Simulation summary

α-SiO$_2$ (cristobalite) (101) functionalized with 4.9 NH$_2$ groups per nm², etch step (*O)3Si(NH2) + HF(g) + HF(g) → (*O)3SiF + HF(g) + NH3(g) (HF replacing NH2, with a second HF as the proton's relay), 1.63 nm² surface cell by r²SCAN+rVV10 (remark: the surface is metastable, as it has a lower form) -> zero-point energy term ΔZPE in the reaction barrier from the adsorbed state 0.06 eV, ΔE$_{ZPE}$ of the transition state vs. separated reactants 0.22 eV, vibrational zero-point term in the energy of co-adsorption of both unreacted molecules 0.16 eV, ZPE contribution to the overall reaction energy (reactants and products both separated) 0.04 eV